Computed values

When a substitutional Ag impurity at the Zn site (AgZn) (5-fold site) in Zn3PtBa (space group I4mm) (1 in 15) is calculated with HSE06, the electronic density of states near the Fermi level (within about 0.4 eV) is 0.430 states/eV per atom.

We ran r²SCAN on a neutral Ca-on-La antisite defect (CaLa) in Pt4LaCa (space group F-43m) (24-atom cell, from the pure elements) and found that its E_f is 0.60 eV.

When a neutral Y vacancy (VY) in Cu2YBaGe2 (space group P-3m1) (24-atom cell, from the pure elements) is calculated with r²SCAN, the E_f is 4.15 eV.

When the (100) surface of beta-TaNO (4.9 Å film) is calculated with PBEsol, the electron affinity is 5.54 eV.

We ran MS-B86bl on a neutral Al vacancy (VAl) (next to 6 Al, 6 Pt and 1 Rh) in Al4Pt3Rh (space group R3) (32-atom cell) and found that its electronic density of states near the Fermi level (within about 0.4 eV) is 0.427 states/eV per atom.

When the (010) surface of V11Cr (space group Cmmm) (18.8 Å film) is calculated with r²SCAN, the work function is 4.89 eV.

We ran r2SCAN+rVV10 on the (11-20) surface of AlAgZr (space group P6_3/mmc) (6.8 Å film) and found that its electronic density of states near the Fermi level (within about 0.2 eV) is 1.009 states/eV per atom.

When a neutral Na self-interstitial (Na_{i}) in Bi2RuNaO6 (space group R3) (30-atom cell) is calculated with MS0, the electronic density of states near the Fermi level (within about 0.4 eV) is 0.455 states/eV per atom.